Calculated properties

interstitial N at an asymmetric Σ75 (3 -4 0)/(2 -11 10) GB in fcc Cu, 52.2° (site ranked 30 of 90 by stability with a machine-learned interatomic potential (1 = most stable), 1.04 solute atoms/nm²) was studied in r²SCAN, where its closest N-Cu approach equals 1.94 Å, its q<sub>Bader</sub>(N solute) equals -1.17 e and its V<sub>Voronoi</sub>(N solute) equals 8.6 Å^3.